First-principles data

We ran r2SCAN+rVV10 on the (010) surface of MoGeSi in No. 43 (11.0 Å thick) (remark: doubtful: it includes the strain energy of another functional's geometry) and found that its surface energy is 1.77 J/m2.

When the (010) surface of K4HfCS6 in No. 44 (17.0 Å thick) is calculated with PBEsol, the surface energy is 0.24 J/m2.

We ran PBE on the (100) surface of LaPd2Sb2 in No. 129 (4.6 Å thick) (remark: doubtful: it includes the strain energy of another functional's geometry) and found that its surface energy is 0.56 J/m2.

We ran MACE-MPA-0 (machine-learned potential) on the (110) surface of ZnO in No. 136 (5.9 Å thick) and found that its surface energy is 0.81 J/m2.

When the (11-20) surface of Ta2C in No. 166 (7.7 Å thick) is calculated with r2SCAN+SOC (remark: doubtful: it includes the strain energy of another functional's geometry), the surface energy is 3.60 J/m2.

We ran MACE-MPA-0 (machine-learned potential) on the (11-20) surface of Mg3P2 in P-3m1 (12.4 Å film) and found that its surface energy is 0.79 J/m2.

When the (010) surface of TiTaAl4 in No. 38 (9.7 Å thick) is calculated with r2SCAN, the surface energy is 1.94 J/m2.

We ran r2SCAN on the (100) surface of Cd2ZnTe3 in No. 44 (4.5 Å thick) and found that its surface energy is 0.23 J/m2.

We ran PBEsol on the (001) surface of B20 PtAl in P213 (12.2 Å film) and found that its surface energy is 1.66 J/m2.

When the (11-20) surface of ilmenite-type KSbO3 (8.2 Å thick) is calculated with PBE+D3(BJ) (remark: doubtful: it includes the strain energy of another functional's geometry), the surface energy is 0.84 J/m2.

We ran PBEsol on the (001) surface of rock salt BaSe in No. 225 (9.9 Å thick) and found that its surface energy is 0.33 J/m2.

We ran PET-OMat-S (machine-learned potential) on the (100) surface of Ni2InSb in No. 31 (5.7 Å thick) and found that its surface energy is 1.05 J/m2.

When the (110) surface of PtAgCu2 in No. 25 (4.4 Å thick) is calculated with PBEsol, the surface energy is 1.47 J/m2.

We ran MEAM (force field) on the (110) surface of CoNiAl2 in P4/mmm (6.0 Å film) and found that its surface energy is 1.49 J/m2.

We ran rev-vdW-DF2 on the (001) surface of WPt in Pmma (19.9 Å film) (remark: doubtful: it includes the strain energy of another functional's geometry) and found that its surface energy is 2.66 J/m2.

When the (010) surface of Cu3Al in No. 11 (4.0 Å thick) is calculated with PBE+D3 (remark: doubtful: it includes the strain energy of another functional's geometry), the surface energy is 2.14 J/m2.

When the (110) surface of ordered Ti0.5Zr0.5C in No. 123 (11.4 Å thick) is calculated with PET-OMAD-S (machine-learned potential), the surface energy is 1.69 J/m2.

When the (11-20) surface of InGaNAs in No. 160 (7.2 Å thick) is calculated with PBEsol, the surface energy is 0.02 J/m2.

We ran r2SCAN on the (11-20) surface of PdNiIn3 in No. 156 (6.7 Å thick) (remark: doubtful: it includes the strain energy of another functional's geometry) and found that its surface energy is 0.97 J/m2.

We ran MACE-MPA-0 (machine-learned potential) on the (0001) surface of rh-In2O3 (7.4 Å thick) and found that its surface energy is 1.07 J/m2.

When the (010) surface of Li2AgCl3 in Immm (7.9 Å film) is calculated with PW91 (remark: doubtful: it includes the strain energy of another functional's geometry), the surface energy is 0.09 J/m2.

When the (11-20) surface of Hg2AsI in No. 160 (9.0 Å thick) is calculated with PBE (remark: doubtful: it includes the strain energy of another functional's geometry), the surface energy is 0.17 J/m2.

When the (100) surface of BaAg2As2 in No. 139 (6.7 Å thick) is calculated with PBE (remark: doubtful: it includes the strain energy of another functional's geometry), the surface energy is 0.81 J/m2.

When the (100) surface of TiVGe2Si2 in No. 5 (4.2 Å thick) is calculated with r2SCAN (remark: doubtful: it includes the strain energy of another functional's geometry), the surface energy is 1.42 J/m2.